Simulation summary

r²SCAN predicts that the Zr–Li complex (ZrGa–LiGa) in monoclinic gallia (-1 charge state, on the gallium site with 6 oxygen neighbors between 1.94 and 2.07 Å) has an atoms-in-molecules (AIM) charge of one gallium atom 4.1 Å from the defect's center of 1.89 e and an atoms-in-molecules (AIM) charge of one gallium atom 4.4 Å from the defect's center of 1.99 e.
r²SCAN predicts that S on P's site next to interstitial H in zinc-blende GaP (F-43m) (charge 0) has an atoms-in-molecules (AIM) charge of one gallium atom 0.8 Å from the defect's center of 0.84 e, an average net Bader charge of 2 phosphorus atoms at a distance of 2.4 Å from the defect centre of -0.79 e, an atoms-in-molecules (AIM) charge of one phosphorus atom 2.5 Å from the defect's center of -0.79 e, an average net Bader charge of 3 gallium atoms at a distance of 3.8 Å from the defect centre of 0.83 e, an average net Bader charge of 3 gallium atoms at a distance of 3.9 Å from the defect centre of 0.88 e and an average net Bader charge of 4 phosphorus atoms at a distance of 4.5 Å from the defect centre of -0.79 e.